Calculations on trigonal Si<sub>2</sub>CGe (P3m1) ((0001)-plane biaxial strain: +2.4%, cell clamped out of plane) with HSEsol+SOC yield a N(E) within ~0.2 eV of E<sub>F</sub> of 0.113 states/eV per atom.
With HSE06, we obtain for trigonal Ga<sub>2</sub>AlP<sub>2</sub>As (P-3m1) (cell parameters taken from In<sub>2</sub>AlP<sub>2</sub>As) a N(E) within ~0.2 eV of E<sub>F</sub> of 0.328 states/eV per atom.